Compound  Space group  Case  Method  Result
SiSe₂ (silicon diselenide)  P2₁/c  -  HSE06+D3  magnetic moment per atom 0.00 Bohr magnetons per atom
Ag₂GeS₃  Cmc2₁  temperature: 300  Boltzmann equation in PET-MAD, on a structure that the potential relaxed and DFT didn't  mean relative phonon linewidth at 300 K (BTE, machine-learning potential) 14.80 %
CsPb₁₂ intermetallic  I4/mmm  -  r²SCAN  ΔH_f -0.06 eV atom⁻¹
1T-tantalum diselenide  -  -  r2SCAN+rVV10  ΔH_f -0.91 eV atom⁻¹